CaBiBS4 (C2/m) / DFT (PBEsol) / average electronic part of the relative permittivity: 7.057 / orientationally averaged refractive index in the long-wavelength limit: 2.656
TaRhPt (P6<sub>3</sub>/mmc, #194) / hybrid DFT (HSE06) / min. optical phonon freq. at Γ (imag. as negative): 65.52 cm⁻¹